PET-OMat-S (machine-learned potential) predicts that FeCo3Ni8 (P-31m) has a V/N of 10.8 Å³/atom.
HSE06 gives Zn3Cd3B2P2O14 (P1) a calculated electronic band gap of 4.51 eV.
PBEsol gives monoclinic Au4Ag2CdSn2 (Cm, #8) an enthalpy of formation of -0.09 eV per atom.
r2SCAN+rVV10 predicts that orthorhombic perovskite PbZrO3 (Pbam, #55) (remark: doubtful: it includes the strain energy of another functional's geometry) has an enthalpy of formation of -2.78 eV per atom.